* CPtSiSn (space group Pmm2): r²SCAN reflectance at 589 nm 59.70 %, 589 nm refractive index 2.331, extinction coefficient k at 589 nm 3.470, 193 nm refractive index 1.861, extinction coefficient k at 193 nm 1.822